Computed values

crystal & space group & functional & result \\
\hline
ZrPt7 & I4/mmm, no. 139 & r2SCAN meta-GGA & reflectance at 450 nm 56 %; reflectance at 550 nm 64 %; reflectance at 633 nm 69 %; reflectance at 650 nm 68 % \\
Pt3Bi2S2 & I2_13, no. 199 & r2SCAN meta-GGA & optical absorption per unit volume of a small spherical particle in water between 400 and 700 nm 16 μm²/μm³; optical absorption per unit volume of a small spherical particle in water between 700 and 1350 nm 5.9 μm²/μm³ \\